Computed values

Formula & Functional & Remark & Thermochemical threshold energy at 0 K [eV] \\
\hline
gas-phase dissociative ionization e⁻ + Ta(O)Me2 → Ta(O)Me + CH3⁺ + 2 e⁻ & ωB97M-V//ωB97X-D3(BJ) & not checked against measurements; spin-contaminated & 13.11 \\